Computed values

diamond cubic silicon (Fd3̄m, cubic), Br at a substitutional site, charge +1, no free-carrier scattering, 1e20 defects/cm³ / PBEsol (partly with r2SCAN force constants) + T-matrix and Boltzmann transport (remark: the same calculation in r2SCAN missed its lab check on dopants that give free carriers; rough, as its electronic state depends on the k-points) / average phonon-defect scattering rate at 1 THz due to force-constant changes only 0.56 ns⁻¹ / average phonon-defect scattering rate at 1.5 THz due to force-constant changes only 3.1 ns⁻¹ / average phonon-defect scattering rate at 2 THz due to force-constant changes only 12 ns⁻¹ / average phonon-defect scattering rate at 3 THz due to force-constant changes only 230 ns⁻¹ / average phonon-defect scattering rate at 4 THz due to force-constant changes only 170 ns⁻¹ / average phonon-defect scattering rate at 6 THz due to force-constant changes only 110 ns⁻¹
3C-SiC (F-43m), Ca on Si's site, charge +1, 3 unpaired electrons, no free-carrier scattering, 1e20 defects/cm³ / HSE06 (partly with r2SCAN force constants) + T-matrix and Boltzmann transport (remark: the same calculation in r2SCAN missed its lab check on dopants that give free carriers; the defect's scattering is probably a little low; leaves out scattering by the defect's spin or reorientation; from a small supercell, whose images affect the defect strongly) / average phonon-defect scattering rate at 2 THz due to force-constant changes only 18 ns⁻¹ / average phonon-defect scattering rate at 3 THz due to force-constant changes only 63 ns⁻¹ / average phonon-defect scattering rate at 4 THz due to force-constant changes only 47 ns⁻¹ / average phonon-defect scattering rate at 6 THz due to force-constant changes only 76 ns⁻¹ / average phonon-defect scattering rate at 8 THz due to force-constant changes only 93 ns⁻¹ / average phonon-defect scattering rate at 12 THz due to force-constant changes only 130 ns⁻¹
diamond-cubic Ge (Fd-3m), Ta on Ge's site, charge -1, 2 unpaired electrons, no free-carrier scattering, 1e20 defects/cm³ / PBEsol (partly with r2SCAN force constants) + T-matrix and Boltzmann transport (remark: the same calculation in r2SCAN missed its lab check on dopants that give free carriers; leaves out scattering by the defect's spin or reorientation; from a small supercell, whose images affect the defect strongly; the host's gap nearly or wholly closes in this functional; sensitive to a small gap between the defect's levels) / average phonon-defect scattering rate at 0.5 THz due to force-constant changes only 0.15 ns⁻¹ / average phonon-defect scattering rate at 1 THz due to force-constant changes only 3.4 ns⁻¹ / average phonon-defect scattering rate at 1.5 THz due to force-constant changes only 89 ns⁻¹ / average phonon-defect scattering rate at 2 THz due to force-constant changes only 130 ns⁻¹ / average phonon-defect scattering rate at 3 THz due to force-constant changes only 70 ns⁻¹ / average phonon-defect scattering rate at 4 THz due to force-constant changes only 6.6 ns⁻¹
monoclinic zirconia (P2₁/c, monoclinic), C on the Zr site, neutral, C relaxed off the site, like an interstitial beside a vacancy, 1e20 defects/cm³ / r2SCAN + T-matrix and Boltzmann transport (remark: this method missed its lab check; the host's anharmonic force constants fit less well than usual) / average phonon-defect scattering rate at 1.5 THz due to force-constant changes only 9.6 ns⁻¹ / average phonon-defect scattering rate at 2 THz due to force-constant changes only 38 ns⁻¹ / average phonon-defect scattering rate at 3 THz due to force-constant changes only 180 ns⁻¹ / average phonon-defect scattering rate at 4 THz due to force-constant changes only 180 ns⁻¹ / average phonon-defect scattering rate at 6 THz due to force-constant changes only 200 ns⁻¹ / average phonon-defect scattering rate at 8 THz due to force-constant changes only 230 ns⁻¹
wurtzite beryllium oxide, Cr on the Be site, charge -1, 5 unpaired electrons, no free-carrier scattering, 1e20 defects/cm³ / PBEsol (partly with r2SCAN force constants) + T-matrix and Boltzmann transport (remark: the same calculation in r2SCAN missed its lab check on dopants that give free carriers; the defect's scattering is probably a little low; leaves out scattering by the defect's spin or reorientation) / average phonon-defect scattering rate at 3 THz due to force-constant changes only 1.1 ns⁻¹ / average phonon-defect scattering rate at 4 THz due to force-constant changes only 4.2 ns⁻¹ / average phonon-defect scattering rate at 6 THz due to force-constant changes only 97 ns⁻¹ / average phonon-defect scattering rate at 8 THz due to force-constant changes only 150 ns⁻¹ / average phonon-defect scattering rate at 12 THz due to force-constant changes only 130 ns⁻¹ / average phonon-defect scattering rate at 16 THz due to force-constant changes only 140 ns⁻¹
magnesium oxide (Fm3̄m, cubic), Cd on the Mg site, neutral, 1e20 defects/cm³ / r2SCAN + T-matrix and Boltzmann transport (remark: this method missed its lab check) / average phonon-defect scattering rate at 2 THz due to force-constant changes only 0.11 ns⁻¹ / average phonon-defect scattering rate at 3 THz due to force-constant changes only 0.57 ns⁻¹ / average phonon-defect scattering rate at 4 THz due to force-constant changes only 1.9 ns⁻¹ / average phonon-defect scattering rate at 6 THz due to force-constant changes only 11 ns⁻¹ / average phonon-defect scattering rate at 8 THz due to force-constant changes only 48 ns⁻¹ / average phonon-defect scattering rate at 12 THz due to force-constant changes only 120 ns⁻¹
wurtzite aluminum nitride (P6₃mc, hexagonal), Mo at an interstitial site, neutral, 1e20 defects/cm³ / HSE06 (partly with r2SCAN force constants) + T-matrix and Boltzmann transport (remark: the same calculation in r2SCAN missed its lab check; from a small supercell, whose images affect the defect strongly) / average phonon-defect scattering rate at 2 THz due to force-constant changes only 0.23 ns⁻¹ / average phonon-defect scattering rate at 3 THz due to force-constant changes only 1.2 ns⁻¹ / average phonon-defect scattering rate at 4 THz due to force-constant changes only 4.1 ns⁻¹ / average phonon-defect scattering rate at 6 THz due to force-constant changes only 58 ns⁻¹ / average phonon-defect scattering rate at 8 THz due to force-constant changes only 150 ns⁻¹ / average phonon-defect scattering rate at 12 THz due to force-constant changes only 220 ns⁻¹
zinc-blende gallium phosphide (F4̄3m, cubic), S on the P site, charge +1, no free-carrier scattering, 1e20 defects/cm³ / HSE06 (partly with r2SCAN force constants) + T-matrix and Boltzmann transport (remark: the same calculation in r2SCAN missed its lab check on dopants that give free carriers; the defect's scattering is probably a little low) / average phonon-defect scattering rate at 0.5 THz due to force-constant changes only 0.00083 ns⁻¹ / average phonon-defect scattering rate at 1 THz due to force-constant changes only 0.017 ns⁻¹ / average phonon-defect scattering rate at 1.5 THz due to force-constant changes only 0.13 ns⁻¹ / average phonon-defect scattering rate at 2 THz due to force-constant changes only 0.95 ns⁻¹ / average phonon-defect scattering rate at 3 THz due to force-constant changes only 17 ns⁻¹
zinc-blende AlP (F-43m), O on P's site, charge +1, O relaxed off the site, no free-carrier scattering, 1e20 defects/cm³ / r2SCAN + T-matrix and Boltzmann transport (remark: this method missed its lab check on dopants that give free carriers; the defect's scattering is probably a little low) / average phonon-defect scattering rate at 1 THz due to force-constant changes only 0.16 ns⁻¹ / average phonon-defect scattering rate at 1.5 THz due to force-constant changes only 0.99 ns⁻¹ / average phonon-defect scattering rate at 2 THz due to force-constant changes only 4.4 ns⁻¹ / average phonon-defect scattering rate at 3 THz due to force-constant changes only 61 ns⁻¹ / average phonon-defect scattering rate at 4 THz due to force-constant changes only 82 ns⁻¹ / average phonon-defect scattering rate at 6 THz due to force-constant changes only 110 ns⁻¹
beta-silicon nitride, H at an interstitial site, charge +1, no free-carrier scattering, 1e20 defects/cm³ / HSE06 (partly with r2SCAN force constants) + T-matrix and Boltzmann transport (remark: the same calculation in r2SCAN missed its lab check on dopants that give free carriers; the defect's scattering is probably a little low; this method makes the pure crystal's conductivity far too high) / average phonon-defect scattering rate at 2 THz due to force-constant changes only 0.071 ns⁻¹ / average phonon-defect scattering rate at 3 THz due to force-constant changes only 0.45 ns⁻¹ / average phonon-defect scattering rate at 4 THz due to force-constant changes only 1.4 ns⁻¹ / average phonon-defect scattering rate at 6 THz due to force-constant changes only 8.8 ns⁻¹ / average phonon-defect scattering rate at 8 THz due to force-constant changes only 15 ns⁻¹ / average phonon-defect scattering rate at 12 THz due to force-constant changes only 35 ns⁻¹
α-alumina (R3̄c, rhombohedral), Zr on the Al site, charge +1, no free-carrier scattering, 1e20 defects/cm³ / r2SCAN + T-matrix and Boltzmann transport (remark: this method missed its lab check on dopants that give free carriers; the defect's scattering is probably a little low) / average phonon-defect scattering rate at 2 THz due to force-constant changes only 0.48 ns⁻¹ / average phonon-defect scattering rate at 3 THz due to force-constant changes only 2.8 ns⁻¹ / average phonon-defect scattering rate at 4 THz due to force-constant changes only 12 ns⁻¹ / average phonon-defect scattering rate at 6 THz due to force-constant changes only 150 ns⁻¹ / average phonon-defect scattering rate at 8 THz due to force-constant changes only 120 ns⁻¹ / average phonon-defect scattering rate at 12 THz due to force-constant changes only 120 ns⁻¹
diamond (carbon), Zr at a substitutional site, neutral, 1e20 defects/cm³ / PBEsol (partly with r2SCAN force constants) + T-matrix and Boltzmann transport (remark: the same calculation in r2SCAN missed its lab check; from a small supercell, whose images affect the defect strongly) / average phonon-defect scattering rate at 4 THz due to force-constant changes only 0.51 ns⁻¹ / average phonon-defect scattering rate at 6 THz due to force-constant changes only 2.8 ns⁻¹ / average phonon-defect scattering rate at 8 THz due to force-constant changes only 10 ns⁻¹ / average phonon-defect scattering rate at 12 THz due to force-constant changes only 140 ns⁻¹ / average phonon-defect scattering rate at 16 THz due to force-constant changes only 190 ns⁻¹ / average phonon-defect scattering rate at 24 THz due to force-constant changes only 130 ns⁻¹